Compound  Case  Method  Remark  Result
gas-phase reaction Zr(N(CH3)2)4 + cyclo[CH2SiH2CH2SiH2] → Zr(CH2SiH2CH2SiH2N(CH3)2)(N(CH3)2)3  second reactant: a molecular model of a carbosilane ring of two Si; surface modeled: a low-k organosilicate  ωB97X-D3(BJ)  the new group bends back onto the metal, which a surface may not allow  r(Zr···N) in the product (cleaved bond) 2.60 Å; Mayer bond order between the formerly bonded Zr and N atoms in the product 0.18; length of the newly formed Zr–C bond in the product 2.29 Å; Mayer's bond order for the new zirconium-carbon bond in the reaction product 0.91; length of the newly formed Si–N bond in the product 1.77 Å; Mayer's bond order for the new silicon-nitrogen bond in the reaction product 0.90
Zr(OH)₃-NH₂ (solvent: water)  before any attack on the bond shown by the dash, its lowest tautomer has a proton moved  B3LYP-D4/C-PCM  -  Zr–N distance to the leaving group 2.323 Å
product complex of the gas-phase reaction Zr(N(CH3)2)4 + Si(OH)(NH2)3 → Zr(OSi(NH2)3)(N(CH3)2)3 + HN(CH3)2  singlet; second reactant: a molecular model of a silanol on nitride; surface modeled: silicon nitride  ωB97X-D3(BJ)  -  Zr–N separation for the bond that undergoes scission in the reaction 2.50 Å; Mayer bond order (MBO) of the Zr–N bond cleaved during the reaction 0.27; H–O separation for the bond that undergoes scission in the reaction 2.80 Å; Mayer bond order (MBO) of the H–O bond cleaved during the reaction 0.00; Zr–O separation for the bond created by the reaction 2.00 Å; Zr-O Mayer bond order (bond formed by the reaction) 0.81
an intermediate of the gas-phase reaction Zr(N(CH3)2)4 + cyclo[NHSiH2NHSiH2] → Zr(NHSiH2NHSiH2N(CH3)2)(N(CH3)2)3  singlet, with both the old and the new bonds; second reactant: a molecular model of a silazane ring of two Si; surface modeled: silicon nitride  ωB97X-D3(BJ)  -  Zr–N separation for the bond that undergoes scission in the reaction 2.30 Å; Mayer bond order (MBO) of the Zr–N bond cleaved during the reaction 0.40; Si–N separation for the bond that undergoes scission in the reaction 1.81 Å; Mayer bond order (MBO) of the Si–N bond cleaved during the reaction 0.85; Zr–N separation for the bond created by the reaction 2.45 Å; Zr-N Mayer bond order (bond formed by the reaction) 0.32